Task: estimate the r²SCAN result for Rb2SnBr2I2 (I4/mmm) (constrained to the Rb2GeBr2I2 lattice).
Answer: electron band mass 0.12 mₑ

Q: What does PBEsol give for Rh4Ga3Ge (R3)?
A: The volume is 14 Å³/atom.

Q: What does HSE06 give for RuInO4 (P2_1/c) (ε_biax = +3% in the (001) plane, all other strains zero)?
A: The magnetic moment per atom is 0.5 μ_B/atom.

Q: What does vdW-DF-cx give for MgAgCl3 (R-3) (remark: doubtful: it includes the strain energy of another functional's geometry)?
A: The E_form is -1.5 eV/atom.

Q: What does r²SCAN give for Mg2RhAl3 (R-3m) (at 15 GPa)?
A: The volume is 15 Å³/atom.

Q: What does PBEsol give for SnGeSc4S8 (R3m)?
A: The volume is 23 Å³/atom.

Task: estimate the PBEsol result for La3Pb4 (Immm).
Answer: volume 33 Å³/atom

Task: estimate the LAK result for LuBiC3N6 (R3).
Answer: electron band mass 1.51 mₑ

Q: What does PBEsol+D3 give for HgBe4S5 (I-4)?
A: The calculated bandgap energy is 3.2 eV.

Q: What does PET-OMat-S (machine-learned potential) give for Pb3P4 (P-43m) (remark: without LO-TO splitting)?
A: The ω_max(Γ) is 275 cm⁻¹.

Q: What does HSE06 give for CoPt2Ni9 (P-3m1) (ε_biax = +1% in the (0001) plane, all other strains zero)?
A: The magnetic moment per atom is 0.9 μ_B/atom.

Task: estimate the HSE06 result for Y3NbO7 (Pnma).
Answer: calculated bandgap energy 4.5 eV

Task: estimate the HSE03 result for Tl2TeCl4Br2 (I4/mmm).
Answer: calculated bandgap energy 2.8 eV

Task: estimate the PET-OMat-S (machine-learned potential) result for MnNi5 (Cmmm).
Answer: E_form -0.1 eV/atom

Task: estimate the HSE06 result for TaNb3Pt8 (Immm).
Answer: E_form -0.9 eV/atom

Q: What does PBEsol give for FeIr4 (C2/m)?
A: The incompressibility is 328 GPa.